Task: estimate the r²SCAN+rVV10 result for RbK2BiI6 (R3).
Answer: mean Bader charge (Rb) 0.83 e, mean Bader charge (K) 0.84 e, mean Bader charge (Bi) 1.24 e and mean Bader charge (I) -0.62 e

Q: What does r2SCAN give for Tl$_4$PbU$_3$O$_{12}$ (Im$\bar{3}$m)?
A: The mean Bader charge (Tl) is 0.78 e, the mean Bader charge (Pb) is 1.50 e, the mean Bader charge (U) is 2.98 e and the mean Bader charge (O) is -1.13 e.

Task: estimate the r2SCAN result for Hf$_3$Zr$_2$Sn (Cmmm).
Answer: mean Bader charge (Hf) 0.19 e, mean Bader charge (Zr) 0.49 e and mean Bader charge (Sn) -1.55 e

Task: estimate the r2SCAN result for Mg$_4$CuAu$_2$ (R$\bar{3}$m).
Answer: mean Bader charge (Mg) 1.56 e, mean Bader charge (Cu) -0.89 e and mean Bader charge (Au) -2.67 e

Task: estimate the r2SCAN result for MnCu$_7$Al$_4$ (P$\bar{1}$).
Answer: mean Bader charge (Mn) 0.23 e, mean Bader charge (Cu) -0.77 e and mean Bader charge (Al) 1.29 e

Task: estimate the r2SCAN result for NaBaP3O9·3H2O (P-1).
Answer: mean Bader charge (Na) 0.91 e, mean Bader charge (Ba) 1.73 e, mean Bader charge (H) 0.62 e, mean Bader charge (P) 3.85 e and mean Bader charge (O) -1.49 e

Q: What does r²SCAN+rVV10 give for (NH$_4$)$_2$Cd$_3$(SO$_4$)$_3$(OH)$_2$·2H$_2$O (Cmc2$_1$)?
A: The mean Bader charge (N) is -1.17 e, the mean Bader charge (H) is 0.56 e, the mean Bader charge (Cd) is 1.42 e, the mean Bader charge (S) is 4.06 e and the mean Bader charge (O) is -1.37 e.

Task: estimate the r2SCAN result for Tl$_2$Cu$_2$Zr$_3$S$_8$ (C2/m).
Answer: mean Bader charge (Tl) 0.70 e, mean Bader charge (Cu) 0.44 e, mean Bader charge (Zr) 2.17 e and mean Bader charge (S) -1.10 e

Q: What does r2SCAN give for ScMnGa2 (Cmcm)?
A: The mean Bader charge (Sc) is 1.51 e, the mean Bader charge (Mn) is 0.03 e and the mean Bader charge (Ga) is -0.77 e.

Task: estimate the r2SCAN result for Lu2WO6 (P2/c).
Answer: mean Bader charge (Lu) 2.26 e, mean Bader charge (W) 3.13 e and mean Bader charge (O) -1.27 e

Q: What does r²SCAN+rVV10 give for C$_{11}$H$_{17}$ClO$_3$Pd (P$\bar{1}$)?
A: The mean Bader charge (Pd) is 0.54 e, the mean Bader charge (H) is 0.04 e, the mean Bader charge (C) is 0.25 e, the mean Bader charge (O) is -1.19 e and the mean Bader charge (Cl) is -0.51 e.

Task: estimate the r2SCAN result for ScIn$_3$F$_6$ (I4/m).
Answer: mean Bader charge (Sc) 2.23 e, mean Bader charge (In) 0.93 e and mean Bader charge (F) -0.84 e

Task: estimate the r²SCAN+rVV10 result for TaOI$_2$Br (C2/m).
Answer: mean Bader charge (Ta) 2.42 e, mean Bader charge (O) -1.19 e, mean Bader charge (I) -0.39 e and mean Bader charge (Br) -0.46 e

Q: What does r2SCAN give for TiNb$_6$Mo$_3$ (P2$_1$/m)?
A: The mean Bader charge (Ti) is 0.90 e, the mean Bader charge (Nb) is 0.18 e and the mean Bader charge (Mo) is -0.67 e.

Task: estimate the r²SCAN+rVV10 result for La$_8$Ge$_3$PTe$_4$ (R$\bar{3}$m).
Answer: mean Bader charge (La) 1.59 e, mean Bader charge (Ge) -1.88 e, mean Bader charge (P) -1.81 e and mean Bader charge (Te) -1.31 e

Task: estimate the r2SCAN result for CaMg2Rh2 (P4/mbm).
Answer: mean Bader charge (Ca) 1.27 e, mean Bader charge (Mg) 1.51 e and mean Bader charge (Rh) -2.14 e

Q: What does r2SCAN give for LaRu$_4$P$_{12}$ (Im$\bar{3}$)?
A: The mean Bader charge (La) is 1.71 e, the mean Bader charge (Ru) is 0.06 e and the mean Bader charge (P) is -0.16 e.

Q: What does r²SCAN+rVV10 give for Cs$_4$CuP$_2$Cl$_{12}$ (C2/m)?
A: The mean Bader charge (Cs) is 0.87 e, the mean Bader charge (Cu) is 0.97 e, the mean Bader charge (P) is 1.34 e and the mean Bader charge (Cl) is -0.60 e.

Q: What does r2SCAN give for MgAl$_6$O$_{10}$ (Cm)?
A: The mean Bader charge (Mg) is 1.75 e, the mean Bader charge (Al) is 2.58 e and the mean Bader charge (O) is -1.72 e.

Task: estimate the r²SCAN+rVV10 result for RbMgRhCl$_6$ (P312).
Answer: mean Bader charge (Rb) 0.89 e, mean Bader charge (Mg) 1.73 e, mean Bader charge (Rh) 1.04 e and mean Bader charge (Cl) -0.61 e

Q: What does r²SCAN+rVV10 give for RhBi3 (Pnma)?
A: The mean Bader charge (Rh) is -0.62 e and the mean Bader charge (Bi) is 0.21 e.

Q: What does r2SCAN give for sodalite-type Ca$_4$Al$_6$O$_{13}$?
A: The mean Bader charge (Ca) is 1.61 e, the mean Bader charge (Al) is 2.56 e and the mean Bader charge (O) is -1.68 e.

Task: estimate the r²SCAN+U result for Tl$_3$CaCu$_2$F$_9$ (C2).
Answer: mean Bader charge (Tl) 0.88 e, mean Bader charge (Ca) 1.67 e, mean Bader charge (Cu) 1.44 e and mean Bader charge (F) -0.80 e

Task: estimate the r²SCAN+rVV10 result for CsTlGeTe$_3$ (P$\bar{1}$).
Answer: mean Bader charge (Cs) 0.77 e, mean Bader charge (Tl) 0.44 e, mean Bader charge (Ge) 0.44 e and mean Bader charge (Te) -0.55 e

Task: estimate the r2SCAN result for Nb$_{12}$Rh$_3$Ir (Pmmm).
Answer: mean Bader charge (Nb) 0.64 e, mean Bader charge (Rh) -1.82 e and mean Bader charge (Ir) -2.28 e

Task: estimate the r2SCAN result for Cu$_2$Cr$_3$TiS$_8$ (R$\bar{3}$m).
Answer: mean Bader charge (Cu) 0.64 e, mean Bader charge (Cr) 1.40 e, mean Bader charge (Ti) 1.87 e and mean Bader charge (S) -0.92 e

Task: estimate the r2SCAN result for La$_2$AuGa$_3$Al$_4$ (P$\bar{4}$m2).
Answer: mean Bader charge (La) 1.43 e, mean Bader charge (Au) -2.23 e, mean Bader charge (Ga) -1.73 e and mean Bader charge (Al) 1.14 e

Task: estimate the r2SCAN result for Co$_3$AuAl$_4$ (P4/mmm).
Answer: mean Bader charge (Co) -1.72 e, mean Bader charge (Au) -2.52 e and mean Bader charge (Al) 1.92 e

Q: What does r²SCAN+rVV10 give for Cs$_4$ThO$_4$ (C2/m)?
A: The mean Bader charge (Cs) is 0.75 e, the mean Bader charge (Th) is 2.63 e and the mean Bader charge (O) is -1.41 e.

Task: estimate the r2SCAN result for AgNi2MnN (P4/mmm, No. 123).
Answer: mean Bader charge (Mn) 1.07 e, mean Bader charge (Ni) 0.33 e, mean Bader charge (Ag) -0.35 e and mean Bader charge (N) -1.39 e

Task: estimate the r²SCAN+rVV10 result for Sr$_8$SnBi$_5$ (I$\bar{4}$).
Answer: mean Bader charge (Sr) 1.35 e, mean Bader charge (Sn) -1.39 e and mean Bader charge (Bi) -1.88 e

Q: What does r2SCAN give for YPtZn (Cmcm)?
A: The mean Bader charge (Y) is 1.73 e, the mean Bader charge (Pt) is -1.75 e and the mean Bader charge (Zn) is 0.03 e.